Computed values

r2SCAN predicts that an In atom (bonded to 6 O; to 4 O without the defect; 2.63 Å from the defect) at interstitial H (charge -1; as a hydroxyl; nearest metals Ga at 2.4 Å, In at 2.6 Å, In at 2.8 Å, Ga at 2.8 Å and In at 2.8 Å) in InGaZnO4 (amorphous, low density, 5.53 g/cm³) (remark: not checked against measurements; a learned potential made the glass; the structure isn't a minimum in HSE06; metals trap two of the electrons, and in HSE06 such forms are almost never as stable as charge +1; includes a lasting rearrangement of the glass; without the cell's charged background, about 0.2 eV higher per unit of positive charge; with the core hole its sign may differ) has a ΔE_B(In 1s, initial state) with respect to the pristine-film In average of -0.67 eV and an In 1s binding energy shift in the initial-state approximation, relative to the same atom without the defect of -0.41 eV.